Task: estimate the DFT-r2SCAN result for Zr₄Ti₂C₃S₃ (C2/c).
Answer: mean Bader basin volume (Zr) 12.4 Å³, mean Bader basin volume (Ti) 9.4 Å³, mean Bader basin volume (C) 14.7 Å³ and mean Bader basin volume (S) 20.8 Å³

Q: What does DFT-r2SCAN give for La₅Pd₂Al₃ (Cmcm)?
A: The mean Bader basin volume (La) is 27.5 Å³, the mean Bader basin volume (Pd) is 28.1 Å³ and the mean Bader basin volume (Al) is 26.1 Å³.

Q: What does DFT-r2SCAN give for CmZnPO (R3̄m)?
A: The mean Bader basin volume (Cm) is 18.3 Å³, the mean Bader basin volume (Zn) is 13.2 Å³, the mean Bader basin volume (P) is 23.9 Å³ and the mean Bader basin volume (O) is 13.8 Å³.

Task: estimate the r2SCAN+rVV10 result for Ba2BiAlS5 (Pnma).
Answer: mean Bader basin volume (Ba) 26.7 Å³, mean Bader basin volume (Bi) 23.7 Å³, mean Bader basin volume (Al) 4.9 Å³ and mean Bader basin volume (S) 31.8 Å³

Task: estimate the DFT-r2SCAN result for MgRuRhSb (F4̄3m).
Answer: mean Bader basin volume (Mg) 5.0 Å³, mean Bader basin volume (Ru) 19.4 Å³, mean Bader basin volume (Rh) 19.2 Å³ and mean Bader basin volume (Sb) 17.8 Å³

Q: What does DFT-r2SCAN give for Sc₇Cu₂Te₂ (Imm2)?
A: The mean Bader basin volume (Sc) is 14.7 Å³, the mean Bader basin volume (Cu) is 33.2 Å³ and the mean Bader basin volume (Te) is 37.0 Å³.

Task: estimate the DFT-r2SCAN result for Y₃BiO₃ (C2/m).
Answer: mean Bader basin volume (Y) 14.3 Å³, mean Bader basin volume (Bi) 41.9 Å³ and mean Bader basin volume (O) 15.7 Å³

Q: What does DFT-r2SCAN give for Ni₃Pd₁₂Zn (P4/mmm)?
A: The mean Bader basin volume (Ni) is 11.1 Å³, the mean Bader basin volume (Pd) is 15.1 Å³ and the mean Bader basin volume (Zn) is 11.1 Å³.

Task: estimate the DFT-r2SCAN result for Pd6CuTe (C2/m).
Answer: mean Bader basin volume (Pd) 15.5 Å³, mean Bader basin volume (Cu) 11.7 Å³ and mean Bader basin volume (Te) 18.2 Å³

Q: What does DFT-r2SCAN give for Sr₂RhAuC (P4/mmm)?
A: The mean Bader basin volume (Sr) is 18.9 Å³, the mean Bader basin volume (Rh) is 26.5 Å³, the mean Bader basin volume (Au) is 36.2 Å³ and the mean Bader basin volume (C) is 14.7 Å³.

Q: What does r2SCAN+rVV10 give for Ca₂Sb (I4/mmm)?
A: The mean Bader basin volume (Ca) is 16.6 Å³ and the mean Bader basin volume (Sb) is 55.0 Å³.

Q: What does r2SCAN+rVV10 give for K₃GdI₆ (C2)?
A: The mean Bader basin volume (K) is 22.6 Å³, the mean Bader basin volume (Gd) is 18.4 Å³ and the mean Bader basin volume (I) is 58.1 Å³.

Task: estimate the DFT-r2SCAN result for Rb₂Au₃Sn₂ (P2₁/c).
Answer: mean Bader basin volume (Rb) 31.7 Å³, mean Bader basin volume (Au) 39.0 Å³ and mean Bader basin volume (Sn) 28.0 Å³

Task: estimate the r2SCAN+U result for MnAlW₂O₈ (P1̄).
Answer: mean Bader basin volume (Mn) 9.3 Å³, mean Bader basin volume (Al) 3.4 Å³, mean Bader basin volume (W) 9.3 Å³ and mean Bader basin volume (O) 12.2 Å³

Q: What does DFT-r2SCAN give for ZrFe₄Si₂ (Pnnm)?
A: The mean Bader basin volume (Zr) is 13.9 Å³, the mean Bader basin volume (Fe) is 12.1 Å³ and the mean Bader basin volume (Si) is 15.8 Å³.

Task: estimate the DFT-r2SCAN result for SrCaH2Cl2 (P4mm).
Answer: mean Bader basin volume (Sr) 17.5 Å³, mean Bader basin volume (Ca) 13.6 Å³, mean Bader basin volume (H) 10.9 Å³ and mean Bader basin volume (Cl) 27.9 Å³

Task: estimate the DFT-r2SCAN result for Zr₂PtGa₈ (P4/mmm).
Answer: mean Bader basin volume (Zr) 15.0 Å³, mean Bader basin volume (Pt) 22.2 Å³ and mean Bader basin volume (Ga) 17.2 Å³

Q: What does DFT-r2SCAN give for ScNb2Ru5B2 (Cmmm)?
A: The mean Bader basin volume (Sc) is 10.0 Å³, the mean Bader basin volume (Nb) is 12.7 Å³, the mean Bader basin volume (Ru) is 16.7 Å³ and the mean Bader basin volume (B) is 7.7 Å³.

Task: estimate the DFT-r2SCAN result for CoV2Se4 (C2/m).
Answer: mean Bader basin volume (Co) 11.5 Å³, mean Bader basin volume (V) 10.3 Å³ and mean Bader basin volume (Se) 25.0 Å³

Q: What does r2SCAN+rVV10 give for C₂₄H₂₄I₂S₂Si₂ (P1̄)?
A: The mean Bader basin volume (Si) is 4.5 Å³, the mean Bader basin volume (C) is 11.6 Å³, the mean Bader basin volume (H) is 7.1 Å³, the mean Bader basin volume (S) is 25.5 Å³ and the mean Bader basin volume (I) is 47.2 Å³.

Task: estimate the DFT-r2SCAN result for HfFeSb (F4̄3m).
Answer: mean Bader basin volume (Hf) 15.5 Å³, mean Bader basin volume (Fe) 15.7 Å³ and mean Bader basin volume (Sb) 26.2 Å³

Q: What does DFT-r2SCAN give for YCoCuSi₂ (I4̄m2)?
A: The mean Bader basin volume (Y) is 14.5 Å³, the mean Bader basin volume (Co) is 14.1 Å³, the mean Bader basin volume (Cu) is 13.8 Å³ and the mean Bader basin volume (Si) is 16.9 Å³.

Q: What does DFT-r2SCAN give for Ta3Nb6Pt (P21/m)?
A: The mean Bader basin volume (Ta) is 18.4 Å³, the mean Bader basin volume (Nb) is 16.5 Å³ and the mean Bader basin volume (Pt) is 22.5 Å³.

Q: What does DFT-r2SCAN give for Pd₃Sn₂As (Cmc2₁)?
A: The mean Bader basin volume (Pd) is 18.4 Å³, the mean Bader basin volume (Sn) is 20.4 Å³ and the mean Bader basin volume (As) is 17.7 Å³.